Simulation summary

compound	space group	system	theory	remark	result
silicon (Si)	Fd-3m	F interstitial at the 90° Shockley partial dislocation, Burgers vector 1/6⟨112⟩, line along ⟨110⟩, glide plane (111), core structure: glide set, with the single-period reconstruction, one defect per 15.4 Å of line	HSE06 on r2SCAN geometries	not checked against measurements	lowest-formation-energy charge state in the dislocation core, E$_{F}$ at midgap 1 e; ground-state charge of the defect in bulk material away from the dislocation, E$_{F}$ at the middle of the band gap 1 e; (+1/-1) transition level above the bulk valence band maximum for the defect at the dislocation core 0.75 eV; ε(+1/-1) − E$_{VBM}$ in the bulk 0.83 eV
a-InGaZnO$_{4}$ terminated by OH at an areal density of 6.9 nm⁻²	-	band of the O-H stretch of hydrogen-bonded OH bonded to Mo (one mode per cell) at the reacting site after the step O-MoO2Cl* + H2O → O-MoO2(OH)* + HCl (earlier: MoO2Cl2 binds at O-H and loses Cl as HCl), 1.2 nm² cell	PBEsol	not checked against measurements; one small patch, and a learned potential made the glass; the product may have lower forms; rough, from few k-points	I$_{IR}$ per cell (in-plane, x + y) 4800 km/mol
hydroxylated α-Al2O3(0001), with 15.3 bridging OH per nm²	-	band of the Ru-C stretch of CH bonded to two C and Ru (mixed with the skeletal bend at CH bonded to two C and Ru; the lower in wavenumber of 2 such; one mode per cell) at the reacting site after the step Ru(chd)(CO)3 → Ru(chd)(CO)2* + CO (chd = 1,3-cyclohexadiene), 1.4 nm² cell	PBEsol	not checked against measurements; the product may have lower forms	integrated IR absorption intensity per cell, polarised along the surface normal 0.0 km/mol
cubic scandium(III) oxide	-	substitutional Al impurity at the Sc site adjacent to an O monovacancy, in its lowest form at each charge	r2SCAN	its two charges lie on unlike sites or axes; not checked against measurements	(2+/+) thermodynamic transition level above the valence band edge 3.01 eV; pressure coefficient of the (+2/+1) transition level relative to the valence band maximum -13 meV/GPa; pressure derivative of the (+2/+1) level depth below the conduction-band minimum 21 meV/GPa
chlorinated monoclinic HfO$_{2}$(-111) with 2.3 terminal and 6.9 bridging Cl per nm²	-	one impact of a neutral 15 eV Ar atom, incident along the normal, aimed at a point 0.1 Å from the highest atom, which is Cl, on a line that passes 0.07 Å from Cl 2.1 Å above the top and 0.70 Å from Hf 0.2 Å below the top, slab at 0 K, at the moment of the greatest force on the projectile	r2SCAN molecular dynamics	one trajectory, not a mean	force on the bombarding species 20.7 eV/Å; instantaneous distance of the projectile from the nearest chlorine atom 1.82 Å; depth of the incident particle beneath the highest host atom (negative when above) -3.68 Å
non-crystalline SiC hydrogenated to 42 at.% H (cell formula Si$_{40}$C$_{44}$H$_{60}$)	-	reaction Si-C + H2S → Si-SH + H-C of one molecule with one Si-C bond, at one 1.9 Å bond picked as typical, with the attacked Si bonded to 4 C, and the leaving C to 2 H and 2 Si at angles of 106°, 108° and 109° to the bond	rev-vdW-DF2 on r2SCAN+rVV10 geometries	barely checked against measurements; the glass is a bond-switching model; other bonds change too; probably about 0.2 eV too low, to judge by coupled cluster on molecules; the highest of 2 saddles	energy of the transition state with respect to the separated reactants (free molecule and glass) 3.34 eV; E$_{TS}$ − E(lowest state of the molecule beside the bond) 2.80 eV
OsAl	Pm-3m	free-standing 0.42 nm thick (110) film, 2 atomic layers, 300 K, current along [1-10]	RPBE on rescaled r2SCAN geometries	not checked against measurements	conductance per unit width in the ballistic limit (Fermi energy shifted by -0.2 eV) 6.97 G₀/nm; conductance per unit width in the ballistic limit (Fermi energy shifted by -0.1 eV) 7.05 G₀/nm; conductance per unit width in the ballistic limit (Fermi energy shifted by +0.1 eV) 7.35 G₀/nm; conductance per unit width in the ballistic limit (Fermi energy shifted by +0.2 eV) 7.24 G₀/nm
purple gold (AuAl$_{2}$)	Fm-3m	vacancy-mediated Mn diffusion, on Al's site, paired with a vacancy of Al	r2SCAN	not checked against measurements; activation energies built on it missed their lab check	E$_{m}$ (3D) 1.10 eV; energy of the highest solute–vacancy exchange transition state above the lowest-energy solute–vacancy pair 1.10 eV
monoclinic zirconium oxide	P2$_{1}$/c	substitutional Ru impurity at the Zr site, charge -3, spin 1/2, about C1 symmetry, nucleus: O with 2 Zr at 1.92 to 2.00 Å, 2.89 Å from the atom with the most spin	r2SCAN on HSE06 geometries	this charge is never the stable one	atomic spin population (Voronoi partitioning) 0.004 electrons
partially F-substituted Ge(100)-(2×1):Cl (one Cl per dimer atom, 6.3 Cl nm⁻² exchanged for F)	-	1.28 nm² cell	r2SCAN+rVV10	-	average Bader charge, before surface modification, on surface Ge atoms that receive 1 added F 0.52 e; Q$_{Bader}$ (mean, after modification) of surface Ge bonded to 1 added F 0.72 e; initial mean bond distance to back-bonded Ge neighbors, intact bonds, for surface Ge that takes up 1 added F 2.473 Å; avg. Ge-Ge back bond length, modified surface, intact bonds, surface Ge with 1 added F 2.470 Å
the gas-phase protolysis MoCl2F3 + HF → MoClF4 + HCl	-	-	transition-state theory with Eckart tunneling on ωB97M-V//ωB97X-D3(BJ)	this method missed its lab check on rates	log10 of the bimolecular rate constant in cm³/(molecule·s) at 100 °C (high-pressure limit) -13.3; log10 of the bimolecular rate constant in cm³/(molecule·s) at 200 °C (high-pressure limit) -13.3; log10 of the bimolecular rate constant in cm³/(molecule·s) at 300 °C (high-pressure limit) -13.3; log10 of the bimolecular rate constant in cm³/(molecule·s) at 400 °C (high-pressure limit) -13.3
NaCl	Fm-3m	in shear on (111) along [11-2], other stresses relaxed	r2SCAN	-	bond distance r_Na–Cl (bond with the largest elongation, shear strain 0%) 2.799 Å; bond distance r_Na–Cl (bond with the largest elongation, shear strain 1.4%) 2.807 Å; bond distance r_Na–Cl (bond with the largest elongation, shear strain 3.5%) 2.820 Å; bond distance r_Na–Cl (bond with the largest elongation, shear strain 7%) 2.843 Å; bond distance r_Na–Cl (bond with the largest elongation, shear strain 10.5%) 2.869 Å; bond distance r_Na–Cl (bond with the largest elongation, shear strain 14%) 2.898 Å
α-cristobalite SiO$_{2}$(101) with 4.9 single Si-OH groups per nm²	-	reaction O-V(NMe2)3* → O-V(NMe2)(NMeCH2)* + HNMe2 (hydrogen transfer between ligands; following O-H* + V(NMe2)4 → O-V(NMe2)3* + HNMe2; the grafted V is bonded to one O of the surface), 1.63 nm² cell	ωB97M-V//r2SCAN+rVV10 with a CCSD(T) cluster correction	not checked against measurements; the reference surface isn't in its lowest form	activation barrier from the start of the path 1.80 eV; reverse reaction barrier relative to the adsorbed product state 1.21 eV; E$_{a}$,overall incl. desorption (largest energy increase from any state to a later one) 1.80 eV
amorphous InZnO_x (In/Zn = 2/1)	-	O atom (neighbours Zn at 1.97 Å (which has 4 O), In at 2.05 Å (6 O), In at 2.15 Å (5 O), Zn at 2.30 Å (5 O)), defect-free, quenched sample 1, 1 eV broadening, energy scale calibrated to ZnO's measured peak	r2SCAN with half a core hole	such values missed their lab check; a learned potential made the glass	O K-edge absorption threshold (taken at a cross-section of 0.25 Mb) 531.49 eV; O K-edge XAS intensity-weighted average energy (IWAE, 528–548 eV) 538.43 eV; O K-edge XAS peak position (1st of 3 peaks) 533.6 eV; energy position of oxygen K-edge XANES peak 2 of 3 537.0 eV; energy position of peak 3 of 3 in the O K-edge absorption spectrum 539.8 eV
amorphous In-Ga-Zn oxide (In:Ga:Zn = 2:1:3)	-	O atom (bonded to 3 In and 1 Zn at 2.17 to 2.27 Å), defect-free, quenched sample 4	HSE06 on r2SCAN geometries	such values missed their lab check; a learned potential made the glass	¹⁷O quadrupole coupling C_Q (eQV_zz/h) -2.03 MHz
gas-phase ligand exchange Cu(iPr-amd) + Al(N(CH3)2)3 → Cu(N(CH3)2) + Al(N(CH3)2)2(iPr-amd)	-	iPr-amd: N,N'-diisopropylacetamidinate	PW6B95-D3(BJ)//ωB97X-D3(BJ)	not checked against measurements	enthalpy of reaction at 298 K -25.2 kJ mol⁻¹
gaseous BF3(NHMe2)	-	name: (dimethylamine)trifluoroboron	G0W0@ωB97X-D3(BJ)//ωB97X-D3(BJ)	not checked against measurements	binding energy of occupied level 15, counted from the highest, with levels of like energy grouped 22.9 eV; binding energy of occupied level 16, counted from the highest, with levels of like energy grouped 24.5 eV; binding energy of occupied level 17, counted from the highest, with levels of like energy grouped 30.6 eV; binding energy of occupied level 18, counted from the highest, with levels of like energy grouped 36.0 eV; binding energy of occupied level 19, counted from the highest, with levels of like energy grouped 37.2 eV
rutile titania	-	substitutional Pd impurity at the Ti site, charge -2, spin 1, about D2h symmetry, nucleus: Ti with 6 O at 1.86 to 2.03 Å, 3.53 Å from the atom with the most spin, mean of 4 alike	DD-PBE0 on HSE06 geometries	hardly checked against measurements for such a metal; much of the isotropic part may be the PAW potential's error; the orbital term is left out, and may be large	isotropic hyperfine parameter a for ⁴⁷Ti 0.55 MHz
bare hexagonal La2O3(0001)	-	surface O atom (bonded to H and 3 La; 0.5 Å above the adsorbate-free surface's top heavy atom) beside reacted H2S (split into SH (on La) and H (on O)), coverage 0.83 per nm²	PBEsol ΔSCF on r2SCAN+rVV10 geometries	its lab check passed, but had no case like this; other products may be lower; a little less sure, as it converged slowly	binding energy E$_{b}$ of the oxygen 1s level with respect to the vacuum level of the surface without adsorbates (calibrated to one measured line) 536.07 eV
4H-silicon carbide	-	substitutional B impurity at the Si site adjacent to a substitutional vanadium impurity at the Si site, 4H polytype, charge 0, on the Si site with 4 C at 1.89 to 1.90 Å and the Si site with 4 C at 1.88 to 1.89 Å, atom: V with 4 C at 1.90 to 1.96 Å, part of the defect	r2SCAN	-	ground-state q$_{Bader}$(V) 1.63 e
gaseous AsBr2	-	name: arsenic dibromide	binary-encounter-Bethe (BEB) theory on G0W0 levels//ωB97X-D3(BJ)	not checked against measurements	total electron impact ionisation cross-section at 70 eV 12.7 Å²; total electron impact ionisation cross-section at 100 eV 11.7 Å²; total electron impact ionisation cross-section at 200 eV 8.54 Å²; total electron impact ionisation cross-section at 500 eV 4.70 Å²; total electron impact ionisation cross-section at 1000 eV 2.78 Å²
clean (100) surface of nickel	-	etch step XeF2(g) → F (on 2 Ni) + XeF (on 2 Ni) (XeF2 breaking its Xe-F bond), 0.96 nm² cell	RPBE//r2SCAN+rVV10	not checked against measurements	energy of the product relative to the separated reactants -1.73 eV
In-Ga-Zn oxide (amorphous, 1:4:1 metal atomic ratio)	-	O atom (neighbours Ga at 1.86 Å (which has 5 O), Ga at 1.87 Å (5 O), Ga at 1.94 Å (5 O); 2.64 Å from the defect) at an O vacancy (charge 0; the missing O was bonded to 1 In, 1 Ga and 1 Zn; nearest metals In at 2.3 Å, Zn at 2.3 Å, Ga at 2.6 Å, Ga at 2.6 Å and Zn at 3.2 Å)	LAK ΔSCF on r2SCAN geometries	not checked against measurements; a learned potential made the glass; it may ionize in a larger cell; includes a lasting rearrangement of the glass	ΔBE(O 1s) relative to the O mean in the defect-free film -0.76 eV
oxygen interstitial near the heterointerface of an amorphous Al$_{2}$O$_{3}$ film on amorphous In$_{3}$GaZn$_{2}$O$_{8}$	-	5.0 Å into the amorphous Al2O3 from interface 2, bonded to 2 Al + 1 O at charge 0, bonded to 3 Al at charge -2	HSE06	one site in one model; its depth differs with its charge; this method missed its lab check	effective U for charge state -1 -1.24 eV